{"formula": "NiAs2 (nickel diarsenide)", "sg": "Pnnm", "case": "on the lattice of NiP2", "xc": "GGA-PBEsol", "density of states within about 0.2 eV of the Fermi level [states/eV per atom]": 0.286, "Drude plasma energy (mean over directions) [eV]": 4.569}
{"formula": "Li6NCl3", "sg": "P-3m1", "xc": "DD-RSH-CAM", "calculated smallest direct gap [eV]": 4.436}
{"formula": "ScNaSe2", "sg": "R3m", "xc": "r2SCAN meta-GGA", "calculated band gap [eV]": 1.80}
{"formula": "Co3Ge", "sg": "I4/mmm", "xc": "GGA-PBEsol", "lowest optical phonon at the zone centre (negative if imaginary) [cm⁻¹]": 195.4}